Simulation summary

HSEsol gives O4 Pt1 Sn1 (space group Cmmm, no. 65) (+0.75% biaxial strain in the (100) plane) a mean atomic volume of 11.3 Å³ per atom.

WC gives Al1 Cr1 Mn1 (space group I4mm, no. 107) a mean atomic volume of 11.7 Å³ per atom.